First-principles data

compound & symmetry & case & functional & remark & result \\
\hline
polar orthorhombic (Pca21) Hf0.5Zr0.5O2 with La on 3.12% of the cation sites, Ga on 3.12% of the cation sites and compensating vacancies on 1.56% of the O sites & - & stress-free, one quasi-random Hf15Zr15LaGaO63 cell & DFT (LDA) & not checked against measurements & lattice constant a 5.200 Å; lattice constant b 4.988 Å; lattice constant c 5.034 Å \\
zb-Al$_{0.83}$Sc$_{0.17}$N:Gd with Gd on 8.33% of cation sites & - & zero pressure, one Al$_{36}$Sc$_8$Gd$_4$N$_{48}$ SQS & DFT-PBEsol & not checked against measurements & lattice constant a 4.528 Å \\
YAuSi & P6$_3$/mmc, hexagonal & - & DFT-r2SCAN & - & lattice constant a 4.248 Å; lattice constant c 7.945 Å \\
Li$_2$PdGa & F$\bar{4}$3m, cubic & - & RPBE & - & lattice constant a 6.1758 Å \\